Crystal & Symmetry & System & Functional & Remark & Result \\
\hline
Ba₂Sr₂PBr₅ & Immm & - & PBEsol & - & average electron effective mass 0.48 mₑ \\
intermetallic FeCoNi (001) surface & Pnma & slab thickness = 14.9 Å & PBEsol & - & magnetic moment per atom 1.63 μB/atom \\
Hf₄PtSe₆Te₄ & P3m1 & - & BEEF-vdW & - & DOS within ~0.4 eV of EF 0.215 states/eV per atom \\
intermetallic Ni₄MnFe₃ & I4/mmm & - & r2SCAN+rVV10 & doubtful: it relaxed to a cell whose proportions differ from the given one's by over 8% & formation energy -0.11 eV per atom \\
lanthanum yttrium sulfide & P2₁/m & - & HSE06 & - & computed Eg^dir 1.732 eV \\
titanium niobium gallium carbide (Ti₂Nb₂GaC₃) & P6₃/mmc & substitutional manganese on the titanium site, 25% Mn-doped & r2SCAN & - & unit-cell parameter a 3.106 Å; lattice parameter c 23.30 Å; mean distance between the dopant and its 3 nearest neighbours 1.989 Å; per-atom volume change ΔV/V0 -2.130 % \\
intermetallic Rh₂AgSn₄ (10-11) surface & R-3m & slab thickness = 10.9 Å & LDA & - & work function 4.54 eV \\
ordered Sr₃In₀.₅Al₀.₅ (100) surface & I4/mmm & slab thickness = 8.6 Å & PBEsol & - & work function 2.81 eV \\
hafnium tantalum germanide (HfTa₂Ge₂) & P4/mbm & - & PET-MAD-S 1.6 (machine-learned potential) & - & bulk elastic modulus 156 GPa \\
calcium magnesium vanadium oxide (Ca₂MgV₂O₈) & R-3m & - & HSE06 & - & formation energy -2.77 eV per atom \\
palladium copper arsenide (Pd₂CuAs) & Fm-3m & substitutional gold on the copper site, 1/8 substitution & rVV10 & - & DOS within ~0.4 eV of EF 0.450 states/eV per atom \\
intermetallic ScPdIn₅ & P4/mmm & substitutional tantalum on the scandium site, 1/4 substitution & r2SCAN & - & substitutional energy 3.11 eV \\
TiPt₂Se₃Te₃ & P3m1 & - & r2SCAN+D3(BJ) & - & unit-cell parameter a 3.855 Å; lattice parameter c 16.53 Å \\
intermetallic Hf₂PdCu (110) surface & P4/mmm & slab thickness = 9.2 Å & PBEsol & - & DOS within ~0.2 eV of EF 1.058 states/eV per atom \\
ordered Zr₀.₅Ti₀.₅S₂ & P2/m & - & rev-vdW-DF2 & - & average volume per atom 20.7 Å^3/atom \\
intermetallic Au₂CuSn₃ & P312 & neutral tin self-interstitial, supercell of 36 atoms & vdW-DF & - & DOS within ~0.4 eV of EF 0.345 states/eV per atom \\
Lu6IrTe2 & P-62m & - & LDA & doubtful: it includes the strain energy of another functional's geometry & formation energy -0.84 eV per atom \\
lanthanum nickel oxide (La₂NiO₄) & Cmce & substitutional lead on the lanthanum site, 12.5% Pb-doped & HSE06 & doubtful & net spin magnetisation per cell 7 Bohr magnetons; maximum local spin moment 1.588 Bohr magnetons \\
K₂CdSbH (100) surface & P2₁/m & slab thickness = 7.1 Å & HSEsol & - & CBM depth below vacuum 1.00 eV \\
PdCuZnAl & P4mm & (110) surface, 6.4 Å film & r2SCAN & - & average nearest-neighbour interatomic distance 2.537 Å; vertical distance between the film's topmost and bottommost nuclei 4.444 Å; smallest interatomic separation 2.498 Å \\
zinc telluride & P6₄22 & substitutional lead on the zinc site, 1/12 substitution & r2SCAN & - & unit-cell parameter a 4.319 Å; lattice parameter c 9.945 Å; mean distance between the dopant and its 4 nearest neighbours 3.075 Å; per-atom volume change ΔV/V0 3.816 % \\
intermetallic VMnFeAl & F-43m & - & PET-OMat-S (machine-learned potential) & - & formation energy -0.36 eV per atom \\
zirconium pyrophosphate (001) surface & Pnnm & slab thickness = 10.9 Å & HSE06 & - & CBM depth below vacuum 4.83 eV \\
Ga6PAs5 & R3 & neutral P-on-As antisite (site 1 of 3), 24-atom cell, from the pure elements & PET-OMat-S (machine-learned potential) & - & formation enthalpy -0.12 eV \\
intermetallic V₅Cr₄Ni (110) surface & P4/mmm & slab thickness = 8.2 Å & vdW-DF3-opt2 & - & work function 4.97 eV \\
CdS & R3m & (11-20) surface, 4.1 Å film & PET-OMAD-S+D3(BJ) (machine-learned potential) & - & surface energy 0.56 J/m² \\
lead iron tantalate (100) surface & I4/m & slab thickness = 11.2 Å & r2SCAN & not the ground state & ionization energy 5.52 eV \\
titanium platinum gallium antimonide (Ti₂Pt₂GaSb) & I-42d & (110) slab, slab thickness = 10.7 Å & r2SCAN & - & CBM depth below vacuum 4.20 eV \\
TlZnCl3 & C2/m & - & HSE06 & doubtful & harmonic average of the effective mass of holes over crystal directions 1.683 mₑ \\
NaAg₃ZrSeS₃ & R3m & - & GAM & - & average electron effective mass 0.36 mₑ \\
zirconium nickel germanide (Zr₄NiGe) & I422 & substitutional antimony on the germanium site, 1/4 substitution & PBEsol+DMFT & - & largest persistent d-electron local moment in the paramagnet 0.077 Bohr magnetons; highest instantaneous on-site magnetic moment of the d electrons 1.049 Bohr magnetons \\
Zr3Ti5N8 & F222 & P substituting for N (site 2 of 5), 1 in 16 & r2SCAN & - & unit-cell parameter a 6.273 Å; lattice parameter b 6.273 Å; lattice parameter c 17.78 Å; mean distance between the dopant and its 6 nearest neighbours 2.369 Å; per-atom volume change ΔV/V0 3.452 % \\